{"formula": "gallium mononitride (GaN)", "sg": "P6_3mc", "case": "Al substituting for Ga at an a-type threading edge dislocation (TED), Burgers vector 1/3⟨11-20⟩, line along [0001], glide plane (1-100), core structure: 8 ring, one defect per 10.4 Å of line", "xc": "dielectric-dependent r2SCAN hybrid on r2SCAN geometries", "remark": "the same calculation in r2SCAN missed its lab check in Si; the clean core has a lower form, which was corrected for; the core shifts or is rebuilt, so it depends on the defects' spacing", "defect–dislocation binding energy for q = 0, positive for attraction [eV]": 0.23}
{"formula": "c-diindium trioxide", "case": "P at the In position (P_{In}), C2-symmetric In site, charge +2, no free-carrier scattering, 1e20 defects/cm³, 300 K, relaxation-time approximation", "xc": "HSE06 (partly with r2SCAN force constants) + T-matrix and Boltzmann transport", "remark": "the same calculation in r2SCAN missed its lab check on dopants that give free carriers; the defect's scattering is probably a little low", "cut-off frequency below which phonon modes account for 50% of the lattice heat conduction [THz]": 1.2, "phonon mean-free-path threshold below which 50% of heat conduction occurs [nm]": 150}
{"formula": "Si–N bond-breaking reaction between H3PO4 and Si(NHSiH3)2(OH)-NHSiH3 (silicon nitride in the cluster approximation) under aqueous conditions", "case": "3 further explicit waters, etchant at 1 mol/L, associative path", "xc": "LC-ωPBE-D3(BJ)/SMD//B3LYP-D4", "remark": "this method missed its lab check; the change with temperature is unreliable; the vibrations don't confirm a saddle; ωB97M-V's Si-N barriers are far below those from measured etch rates", "log10 of the reaction rate per bond in 1/s from the Eyring equation at 80 °C with 1 M etchant": 4.8, "log10 of the reaction rate per bond in 1/s from the Eyring equation at 160 °C with 1 M etchant": 4.2}
{"formula": "TiN (100), bare", "case": "reaction Mo(PhEt)2 → Mo(PhEt)* + PhEt* (Mo(PhEt)2 = bis(ethylbenzene)molybdenum) at a full inhibitor layer of butanal (bound by butanal → C4H7O* + ½ H2; 5.6 per nm²), 1.78 nm² cell", "xc": "r2SCAN+rVV10", "remark": "not checked against measurements; a structure isn't fully relaxed; a surface atom is drawn up, over an unknown barrier; from a constrained structure, not a true saddle; the inhibitors move aside, over an unknown barrier", "energy of the transition state with respect to the separated reactants [eV]": 7.32, "shift of the transition-state energy by the inhibitor, inhibited less uninhibited surface, each at its best site [eV]": 7.34}
{"formula": "gaseous SiHBrI2⁺", "case": "doublet, rearranged, cation of: bromodiiodosilane", "xc": "ωB97X-D3(BJ)", "Hirshfeld spin density on Br": 0.00, "Hirshfeld spin density on each iodine atom": 0.50}
{"formula": "the reactant complex of the gas-phase protolysis TiF4 + H2O2 → Ti(OOH)F3 + HF", "case": "singlet", "xc": "ωB97X-D3(BJ)", "S_rel (298 K, 1 bar, separated reactants as zero) [J/(mol K)]": -138.6, "Hirshfeld charge of the first reactant fragment [e]": -0.16}
{"formula": "Si(110):H", "case": "reaction GeCl2(g) + H* → GeHCl2* (insertion in a surface bond) at a surface Si atom, 1.25 nm² cell", "xc": "transition-state theory on ωB97M-V//r2SCAN+rVV10", "remark": "not checked against measurements", "log10 of the reaction rate per free site in s⁻¹ from the gas at 1 Torr and 400 °C": -6.4, "log10 of the reaction rate per free site in s⁻¹ from the gas at 1 Torr and 600 °C": -4.6, "log10 of the reaction rate per free site in s⁻¹ from the gas at 1 Torr and 800 °C": -3.4, "log10 of the reaction rate per free site in s⁻¹ from the gas at 1 Torr and 1000 °C": -2.5, "log10 of the rate constant in s⁻¹ from the adsorbed state at 400 °C": 1.7, "log10 of the rate constant in s⁻¹ from the adsorbed state at 600 °C": 4.2}
{"formula": "Rh(CO)(NO)⁻ formation from gaseous Rh(CO)2(NO) by electron-induced dipolar dissociation with loss of CO⁺", "xc": "r2SCAN-D4//ωB97X-D3(BJ)", "remark": "not checked against measurements", "thermodynamic energy threshold E_thr at 0 K [eV]": 13.89}